orthorhombic Zr2Ni3Si4 (Cmce), crystal structure from r2SCAN, cell edges a, c, b in order of increasing length by LAK -> product of bulk resistivity and electron mean free path for current along a, with constant mean free path 15.0 ×10⁻¹⁶ Ω m², product of bulk resistivity and electron mean free path for current along b, with constant mean free path 38.8 ×10⁻¹⁶ Ω m², ρ₀λ product along c (constant mean free path approximation) 19.8 ×10⁻¹⁶ Ω m², ρλ (constant λ, from direction-averaged σ) 21.0 ×10⁻¹⁶ Ω m²
hexagonal gallium nitride (GaN) (P6_3mc), I1-type BSF on (0001), ε_xx = ε_yy = −2% with x and y in the plane, one per 50 Å in a periodic cell by TASK on r²SCAN geometries (remark: not checked against measurements) -> calculated bandgap narrowing 0.022 eV, valence band maximum relative to that of the perfect crystal 0.009 eV, conduction band offset relative to the perfect crystal (positive upward) -0.013 eV
Si0.5Ge0.5(100)-(2×1), with one H on each dimer atom, then modified (H replaced by F: 3.3 per nm²), recoil ejection of SiF from the surface, 1.22 nm² cell, 0 K, initial velocity along the outward normal given to the whole SiF unit, which is anchored by 3 Si-Ge bonds and whose Si sits 1.52 Å below the top atom by RPBE on r²SCAN geometries (remark: not checked against measurements) -> unrelaxed removal energy of neutral SiF (all atoms fixed) 4.96 eV
gaseous SiF3Br, name: bromotrifluorosilane by CCSD(T)//ωB97X-D3(BJ) (remark: not checked against measurements) -> adiabatic electron affinity (AEA) 0.29 eV, vertical photodetachment energy of the anion 2.66 eV
reaction IrCp(CO)2(g) + 5/12 O2(g) → Ir(s) + 5/6 CpH(g) + 17/6 CO(g) by ωB97M-V with measured sublimation enthalpies (remark: this method missed its lab check) -> Δ_rH(298 K) -0.42 eV
one Mo adatom on the Cu(100) surface biaxially compressed by 3% by r²SCAN+rVV10 -> distance to the closest Cu atom at the energetically most favorable site 2.61 angstrom, perpendicular height over the clean surface's highest atom, in the most favorable site 1.96 angstrom, Bader charge at the most stable site 0.38 e, magnitude of the Hirshfeld atomic spin population N↑ − N↓ of the adatom at the minimum-energy site 4.05 Bohr magnetons
adsorbate-free W(110), C atom (in C2H6Si; bonded to 3 H and Si, and to W of the surface) of the adsorbed product of the step SiMe3* → SiMe2* + Me* (earlier: SiMe3(NMe2) dissociates at its bond to NMe2), adsorbate coverage of 0.88 per nm² by RPBE ΔSCF on r²SCAN+rVV10 geometries (remark: not checked against measurements; the product may have lower forms) -> shift in carbon 1s binding energy, after adding the work function of the surface without adsorbate, from that of C bonded to 3 H and one Si in N,N-dimethyltrimethylsilylamine vapour -1.01 eV
Zr(NEtMe)4 adsorbed on α-cristobalite SiO2(101) with 4.9 single silanols per nm², coverage 0.61 per nm², reacted: ZrC12H34N4 (with H2 from the surface, on O) by rev-vdW-DF2//r²SCAN+rVV10 (remark: the same calculation in r2SCAN+rVV10 missed its lab check; other products may be lower) -> ΔE_ads, reactive, from the gas phase (exothermic < 0) -2.68 eV